Computed values

The oxygen–vacancy complex (ON–VN) in BN (F-43m, No. 216) (charge 0, atom: O with 3 B at 1.52 to 1.53 Å, part of the defect) was studied in PBEsol ΔSCF on r2SCAN geometries (remark: such values missed their lab check), where its O 1s BE shift referenced to the oxygen-on-nitrogen defect with charge +1 equals -1.66 eV. The reaction Ru(C6H6)(chd) → Ru(chd)* + C6H6* (Ru(C6H6)(chd) = (benzene)(1,3-cyclohexadiene)ruthenium) at a full inhibitor layer of butanethiol (bound by BuSH → C4H9S* + ½ H2; 5.6 per nm²) on clean TiN(100) (surface cell area 1.78 nm²) was studied in optB88-vdW//r2SCAN+rVV10 (remark: not checked against measurements; from a constrained structure, not a true saddle; the inhibitors move aside, over an unknown barrier; the reference layer relaxed to a lower form), where its ΔE‡ relative to the separated reactants equals 5.86 eV and its ETS(inhibited) − ETS(uninhibited), each at its best site equals 6.84 eV. Within transition-state theory on r2SCAN+rVV10, the reaction Mo(CO)6 → Mo(CO)6* (between the inhibitors) at a full inhibitor layer of isopropanol (bound by iPrOH → C3H7O* + ½ H2; 4.0 per nm²), less one molecule per cell, on clean tungsten (110) surface (supercell area 1.48 nm², p_gas = 10 Pa) (remark: not checked against measurements; from a constrained structure, not a true saddle; the inhibitors move aside, over an unknown barrier; the top may be a constrained point on the way into the layer; with estimated vibrations) is found to have a log10 of the pre-exponential factor for the reaction from the adsorbed state in s⁻¹ at 250 °C of 13.5 and a log10 of the rate constant from the adsorbed state in s⁻¹ at 250 °C of 6.0. the initially clean (0001) facet of α-phase Al2O3 with HCl adsorbed to a surface density of 0.7 × 10¹⁴ molecules/cm² (1.37 nm² supercell) was studied in r2SCAN+rVV10, where its slab VBM vs. vacuum equals -7.07 eV and its CBM of the slab vs. vacuum equals -1.90 eV. interstitially incorporated Al in amorphous Ru50Zr50 (relaxed from the largest voids, site-averaged) was studied in RPBE on r2SCAN geometries (remark: not checked against measurements; a learned potential made the glass), where its incorporation energy with respect to bulk Al equals -0.74 eV and its solution energy at the transition state of the lowest-barrier hop (bulk Al reference) equals 0.30 eV. IrNb (Pmma, No. 51) (relaxed using the r2SCAN functional, b the shortest axis and a the longest) was studied in PBEsol + Boltzmann transport with a constant mean free path (remark: the same calculation in r2SCAN missed its lab check), where its ordinary low-field Hall coefficient RH for B ∥ a at 295 K (negative for electrons) equals 0.073 ×10⁻¹⁰ m³/C, its ordinary Hall coefficient R0 at 295 K in a weak field parallel to b (negative for electron-like carriers) equals 1.51 ×10⁻¹⁰ m³/C, its normal Hall coefficient at 295 K in a weak magnetic field parallel to c (negative for n-type conduction) equals 0.846 ×10⁻¹⁰ m³/C and its ordinary Hall coefficient R0 in the weak-field limit at 295 K, averaged over directions (negative for electron-like carriers) equals 0.809 ×10⁻¹⁰ m³/C. Within r2SCAN-D4/SMD//B3LYP-D4, Si-H bond cleavage in Si(SiH3)(OH)2-H (Si cluster model) by aqueous F⁻ (3 additional explicit H₂O, etchant at 1 mol L⁻¹, associative reaction path) (remark: this method missed its lab check) is found to have a Gibbs free energy of the reactant complex relative to the separated reactants at 25 °C of 3.3 kJ mol⁻¹, a G_rel of the 1st TS (forming Si–F bond, 25 °C, zero at separated reactants) of 30.8 kJ mol⁻¹, a Gibbs free energy at 25 °C of adduct intermediate Int1 referenced to the infinitely separated reactants of 24.6 kJ mol⁻¹, a Gibbs energy of the Si–H cleavage transition state (TS2) at 25 °C measured from the reactants at infinite separation of 47.3 kJ mol⁻¹, a ΔG of the second intermediate vs. separated reactants (bond broken, new group bound to the center, 25 °C) of 41.7 kJ mol⁻¹ and a ΔG(TS3, H transfer) vs. separated reactants at 25 °C of 52.5 kJ mol⁻¹. the gas-phase dissociative ionization e⁻ + Si(OH)(OMe)2 → Si(OMe)2 + OH⁺ + 2 e⁻ was studied in PBE0-D3(BJ)//ωB97X-D3(BJ) (remark: not checked against measurements), where its reaction threshold energy from thermochemistry at 0 K equals 16.35 eV. the gas-phase reaction MoO3 → MoO2 + O was studied in rev-vdW-DF2//PBE0-D3(BJ) (remark: not checked against measurements), where its ΔHr(T = 298 K) equals 638.9 kJ mol⁻¹. An O atom (bonded to 1 In and 2 Ga; 2.84 Å from the defect) at an O vacancy (charge 0; the missing O was bonded to 2 In and 1 Ga; nearest metals In at 1.4 Å, Ga at 1.7 Å, In at 2.2 Å, Ga at 3.7 Å and Ga at 3.7 Å) in InGaZnO4 (amorphous) was studied in r2SCAN (remark: not checked against measurements; a learned potential made the glass; with the core hole its sign may differ), where its initial-state O 1s core-level binding energy shift relative to the O average in the defect-free film equals 0.01 eV and its initial-state O 1s core-level binding energy shift relative to the same atom in the defect-free structure equals 0.00 eV. Within PBEsol, N on P's site in zinc-blende GaP (F-43m) (neutral) is found to have a d_N–Ga (4 nearest Ga) of 2.07 Å and a N–Ga stretching force constant for the 4 nearest Ga neighbors of 4.4 eV/Å². 4H-SiC (space group P6₃mc) in which N replaces 2.08% of the Si atoms (1.0×10²¹ cm⁻³) (periodic supercell, dopant charge state q = 0, h site next to 4 C, undoped r2SCAN cell parameters, site point group 3m, SOC not included) was studied in TASK on r2SCAN geometries (remark: not checked against measurements; another form is close in energy, and other methods may prefer it), where its projection of the CBM state onto N equals 2.1 % and its exchange splitting of the conduction band minimum (minority minus majority spin) equals 0.013 eV.